When Mg on Si's site next to S on O's site in α-quartz SiO2 (P3221) (charge -1, spin 1/2, about C1 symmetry, nucleus: S with 1 Si at 2.08 Å and 1 Mg at 2.53 Å, part of the defect and with the most spin) is calculated with HSE (remark: the isotropic part lacks core polarization), the sulfur-33 hyperfine interaction principal value closest to zero is -50.7 MHz, the principal component of A(³³S) with the second-largest magnitude is -51.0 MHz and the ³³S principal hyperfine coupling constant of largest magnitude is 179 MHz.